Computed values

Al3InP4 [P-43m] by WC (remark: doubtful: it includes the strain energy of another functional's geometry) -> mixing energy relative to InP and AlP in the F-43m structure 8.826 meV atom⁻¹
cubic AlIn3P4 (aluminum indium phosphide) [No. 215] by LDA (remark: doubtful: it includes the strain energy of another functional's geometry) -> mixing energy relative to InP and AlP in the F-43m structure 6.890 meV atom⁻¹